DFT results

1. Ir$_3$ZnGa$_2$ intermetallic (space group P4/mmm), (110) surface plane, 6.4 Å thick layer: hybrid DFT (HSE06) density of states within about 0.2 eV of the Fermi energy 0.387 states/eV per atom
2. TaPd$_2$ intermetallic (space group Immm): DFT (r2SCAN) density of states within about 0.2 eV of the Fermi energy 0.557 states/eV per atom, ⟨v$_F$⟩ 5.361 10⁵ m/s
3. Pd$_4$Sn intermetallic (space group Fdd2), (100) surface plane, 4.8 Å thick layer: hybrid DFT (HSE06) (remark: doubtful: the cells may differ in a second way, such as a distortion that only some of them made, so their differences needn't come from the stated change) density of states within about 0.2 eV of the Fermi energy 0.446 states/eV per atom
4. Mg$_2$ScSn$_3$ intermetallic (space group Cmmm), (100) surface plane, 9.0 Å thick layer: DFT (r2SCAN) density of states within about 0.2 eV of the Fermi energy 0.499 states/eV per atom
5. Co$_2$PtNi$_2$ intermetallic, (110)-oriented film, approximately 7 Å thick, indexed in the unit cell of the ordered structure: BEEF-vdW density of states within about 0.2 eV of the Fermi energy 1.293 states/eV per atom, spin polarization near the Fermi level -67.31 %, largest local spin magnetic moment μ$_{spin}$ 1.847 μB
6. NbIr intermetallic, (101)-oriented film, around 9 angstroms thick, outermost niobium swapped out for tantalum: HISS density of states within about 0.2 eV of the Fermi energy 0.617 states/eV per atom
7. manganese cobalt nickel selenide MnCoNiSe$_3$ (space group P2$_1$/m), two-dimensional crystal, 2-layer-thick film: DFT (r2SCAN) (remark: doubtful) density of states within about 0.2 eV of the Fermi energy 0.444 states/eV per atom, spin polarization near the Fermi level 51.21 %, largest local spin magnetic moment μ$_{spin}$ 3.804 μB
8. MgY2Cu2 (space group P4/mbm), (100) surface, 11.4 Å film: DFT (r2SCAN) (remark: doubtful) density of states within about 0.2 eV of the Fermi energy 0.787 states/eV per atom
9. V$_5$Cr$_3$ intermetallic (space group P4/mmm): hybrid DFT (HSE06) density of states within about 0.2 eV of the Fermi energy 0.957 states/eV per atom
10. barium palladium germanide Ba$_3$Pd$_2$Ge$_4$ (space group C2/m), (110) surface plane, 15.9 Å thick layer: hybrid DFT (HSE06) density of states within about 0.2 eV of the Fermi energy 0.417 states/eV per atom
11. Y3RuIn3Ge2 (space group P-62m): DFT (LDA) density of states within about 0.2 eV of the Fermi energy 0.386 states/eV per atom
12. CaGa4 (space group C2/m): DFT-PBEsol density of states within about 0.2 eV of the Fermi energy 0.178 states/eV per atom